According to r2SCAN+rVV10, a Be_Al center (site 1 of 2) in D022 NbAl3 (x_Be = 3.7%) has a density of electronic states g(E) within roughly 0.4 eV on either side of the Fermi level of 0.198 states/eV per atom.
At the PBEsol+DMFT level, Ag substituting for Pd in KNaPdSe2 [Cmc21] (1 in 6) shows a largest long-lived d-shell local moment in the paramagnetic state of 0.026 μB and a max. instantaneous d moment of 0.772 μB.
According to PBEsol+DMFT, Ti2IrCo2PtAl2 [P-4m2] has a computed energy band gap of 0.00 eV.
At the HSE06 level, a Hf_Sc center in CaMgScIn [F-43m] (on 1 of 8 sublattice sites) shows a substitutional energy of 1.24 eV.
According to HISS, the (010) surface of Sc2RuGeSi [C2/m] (film 4.0 angstroms in thickness) has a computed energy band gap of 0.00 eV.
At the PBEsol level, MgAgCl3 [R-3] shows a volume of 21.6 Å3/atom.
At the PBEsol level, a neutral V_Ru center in ZrRu2Si2 [I4/mmm] (relative to the pure elements, supercell of 25 atoms) shows a ΔEf of 1.99 eV.
According to LDA, Zr2Sn2S7Se [Pm] has a computed E_gap (HOMO-LUMO) of 0.000 eV.
According to r2SCAN, a neutral Pd_Zn center in Ti2PdCu2Zn2 [R-3m] (calculated in a cell of 28 atoms) has a density of electronic states g(E) within roughly 0.4 eV on either side of the Fermi level of 0.525 states/eV per atom, a spin polarization ratio near the Fermi energy of -0.02 %, a total magnetic moment per cell of 4.801 μB and a largest atomic spin magnetic moment of 0.597 μB.
According to HSE06, ZrPt8 [I4/mmm] has a density of electronic states g(E) within roughly 0.2 eV on either side of the Fermi level of 0.724 states/eV per atom.
According to MS0, a two-dimensional (2D) nanosheet of LuOBr [R-3m] (2-layer stack) has a VBM depth below vacuum of 7.45 eV.
At the SevenNet-l3i5 (machine-learned potential) level, the (001) surface of Nb2Ni7 [C2/m] (film 5.9 angstroms in thickness) shows a surface energy γ of 1.71 J/m^2.
According to HSE06, a neutral V_O center (next to 3 Al and 1 Ti) in Al4TiGeO10 [Amm2] (relative to the pure elements, supercell of 48 atoms) has a ΔEf of 6.62 eV.
At the PBEsol level, a La_Ca center in Ca2CuO3 [Immm] (on 1 of 10 sublattice sites) shows a density of electronic states g(E) within roughly 0.4 eV on either side of the Fermi level of 0.174 states/eV per atom.
At the HSE06+D3(BJ) level, a neutral H_i center in Zr3SeTe5 [P3m1] (calculated in a cell of 36 atoms) shows a density of electronic states g(E) within roughly 0.4 eV on either side of the Fermi level of 0.176 states/eV per atom.
At the vdW-DF3-opt1 level, the (11-20) surface of MgB [R-3m] (film 9.4 angstroms in thickness) shows a work function φ of 4.10 eV.